* Cs2NiPdF6 (P4/mmm): r2SCAN+U crystallographic density D_x 5.78 g cm⁻³, energy above the lowest-energy combination of other phases 28 meV atom⁻¹